We ran transition-state theory on r2SCAN+rVV10 on the reaction O-SbCl2* + H2O + H2O → O-SbCl(OH)* + HCl + H2O (co-reactant's ligand exchange; following O-H* + SbCl3 → O-SbCl2* + HCl; the grafted Sb is bonded to one O of the surface) on α-cristobalite SiO$_2$(101) surface with a single-silanol density of 4.9 nm⁻² (periodic surface cell, 1.63 nm²) (remark: this method missed its lab check on barriers; the products lie above the transition state; the saddle may be that of another motion) and found that its log10(k/s⁻¹) from the adsorbed state at 100 °C is 4.1, its log10(k/s⁻¹) from the adsorbed state at 200 °C is 5.7, its log10(k/s⁻¹) from the adsorbed state at 300 °C is 6.7 and its log10(k/s⁻¹) from the adsorbed state at 400 °C is 7.4.